Computed values

| Compound | Case | Method | Remark | Transition-state energy relative to the adsorbed reactant [eV] |
|---|---|---|---|---|
| reaction Rh(MeCp)* → Rh* + (MeCp)* on Rh(100) | - | rev-vdW-DF2 | this method missed its lab check; a ligand is bound by another atom than usual; an adsorbate's ring lies on the surface, and has nearly left its metal | 0.19 |
| surface reaction BHF_ads → BF_ads + H_ads on single-crystal Ir(100) | - | r2SCAN+rVV10//rev-vdW-DF2 | the same calculation in rev-vdW-DF2 missed its lab check; the saddle is mainly another motion than the bond's breaking | 0.00 |
| reaction Mo(PhMe)2* → Mo(PhMe)* + PhMe* on Mo(110) precovered with 9.1 O per nm² | simulation cell of 1.75 nm² in the surface plane | rev-vdW-DF2 | this method missed its lab check on clean surfaces' barriers; includes a transfer of charge that depends on the cell, and is probably overstated; the barrier may be too high, as the path starts above the reactants' lowest state; the path may rise further; only an estimate, as no saddle converged | 1.60 |